Simulation summary

crystal	space group	system	functional	remark	result
SrMn4O8	I4/m	-	r2SCAN+U	the magnetic order is undecided	magnetic moment per atom 1.08 Bohr magnetons per atom
orthorhombic IrAsTe	Pca2₁, No. 29	-	r2SCAN	-	magnetic moment per atom 0.00 Bohr magnetons per atom
triclinic Cs₃V₂O₅F₄	P-1, No. 2	-	r2SCAN	-	ρ 3.74 g/cm^3; E_compound − E_competing phases 46 meV atom⁻¹; cohesive energy 4.77 eV/atom
orthorhombic CaMn₂O₄	Cmcm, No. 63	transition: Néel	r2SCAN+U+rVV10 fit to orders, mean field	-	mean-field Néel temperature T_N from energy mapping 241 K
monoclinic Rb₆Te₂O₉	C2/c, No. 15	-	r2SCAN	-	magnetic moment per atom 0.00 Bohr magnetons per atom
orthorhombic RbCuCl₃	Pnma, No. 62	-	r2SCAN	-	spin polarisation of the current along its most favourable direction 0.0 %; maximal altermagnetic spin-splitting energy 0.00 eV; mean altermagnetic spin-splitting energy ⟨ΔE⟩ 0.000 eV; stabilization energy of the best altermagnetic state over the best non-altermagnetic state -1.6 meV per magnetic atom
Mn2ZrSe4	Cmmm	-	r2SCAN+rVV10	-	largest atom-resolved magnetic moment 4.33 μ_B; saturation magnetic polarisation J_s 0.00 T; energy by which FM order is favored over the best competing order -78 meV per magnetic atom
NiAlF6	R-3	-	r2SCAN+U	-	volume 10.9 Å³ per atom